First-principles data

[DFT (PBEsol)] WMo5Al2 (P-4m2, tetragonal), neutral V_Mo defect (site 1 of 2), 32-atom supercell, referenced to the pure elements: ΔEf = 3.6 eV
[DFT (r2SCAN)] TaNb5Te8 (Pm, monoclinic): density of states within about 0.4 eV of the Fermi energy = 0.409 states/eV per atom, alloy formation enthalpy from the P63/m parent compounds Nb3Te4 and Ta3Te4 = -0.929 meV per atom
[DFT (r2SCAN)] cubic perovskite strontium metasilicate, Cr_Si defect, 1-in-8 replacement: lattice constant a = 3.681 Å, average distance from the dopant site to its 6 nearest neighbors = 1.926 Å, lattice volume change on a per-atom basis = 1.945 %
[DFT (PBEsol)] Ba2ZnSn (P21/m, monoclinic), (0 1 0) slab, 9.6 Å thin film: CBM depth below vacuum = 1.6 eV
[DFT (r2SCAN)] Ba2CN2BrI (Cm, monoclinic), neutral N_Br defect, 28-atom supercell, referenced to the pure elements: ΔEf = 6.2 eV
[hybrid DFT (HSE06)] Ag3Al (C2/c), (001) surface, 7.0 Å film: computed Eg = 0.0 eV
[vdW-DF3-opt2] Nb3Te2 (I4/mmm, tetragonal), 2D slab, 2-layer stack: computed Eg = 0.0 eV
[DFT (r2SCAN)] V3Cr5 (Im-3m), neutral V-on-Cr antisite (next to 2 Cr and 6 V), 32-atom cell: density of states within about 0.4 eV of the Fermi energy = 0.818 states/eV per atom
[DFT (r2SCAN)] TiTa4Mo5 (P4/mmm, tetragonal), (1 1 0) slab, 4.5 Å thin film: surface energy γ = 2.8 J/m^2
[r2SCAN+SOC] Ir3Ni (P-6m2), neutral Ir vacancy (next to 12 Ir), 36-atom cell, Ir-rich (remark: doubtful: it includes the strain energy of another functional's geometry): ΔEf = 0.9 eV
[DFT (r2SCAN)] K2LiRhF6 (Fm-3m): computed Eg = 2.5 eV
[MS0] Zr2IrPtSi2 (Pmn21, orthorhombic), (1 0 0) slab, 7.8 Å thin film (remark: doubtful: it includes the strain energy of another functional's geometry): surface energy γ = 2.5 J/m^2
[DFT (PBEsol)] Sr5Bi3 (P63/mcm, hexagonal): lattice constant a = 9.636 Å, length of lattice vector c = 7.405 Å; vs experimental value: a = 9.63, c = 7.63 Å (Mn5Si3 type, X-ray diffraction)
[r2SCAN+D4] Lu4Se3S (Pm-3m, cubic), neutral V_Lu defect (next to 6 Se), supercell size: 32 atoms: density of states within about 0.4 eV of the Fermi energy = 0.408 states/eV per atom
[DFT (r2SCAN)] Mg4Zn3O7 (R3, rhombohedral): lattice constant a = 7.917 Å, length of lattice vector c = 7.327 Å
[GW (G0W0@r2SCAN)] Mg4SnSiO8 (P3m1, trigonal), neutral V_Mg defect (site 2 of 2), supercell size: 42 atoms: computed largest spacing between adjacent energy levels near the Fermi level = 3.230 eV, computed energy of the lowest unoccupied state relative to the highest occupied state = 0.992 eV